Calculated properties

## CdHg3Te4 (space group I-42m), under biaxial strain of +1% in the (100) plane
r2SCAN+rVV10 results
energy difference ΔE with respect to the unstrained lattice: 0.709 meV per atom
average in-plane stress (tensile positive): 0.336 GPa

## ScGaAl2O6 (space group P-3m1), ε_[0001] = -3%, uniaxial
r2SCAN meta-GGA results
energy difference ΔE with respect to the unstrained lattice: 8.423 meV per atom
uniaxial normal stress (compression negative): -8.698 GPa

## SnGe4Se5 (space group C2/m), ε_[100] = -1%, uniaxial
DFT (PBEsol) results
energy difference ΔE with respect to the unstrained lattice: 0.556 meV per atom
uniaxial normal stress (compression negative): -0.747 GPa

## Y5ScSb6 (space group C2/m), under biaxial strain of +0.75% in the (001) plane
PET-OMat-S (machine-learned potential) results
energy difference ΔE with respect to the unstrained lattice: 0.849 meV per atom
average in-plane stress (tensile positive): 0.618 GPa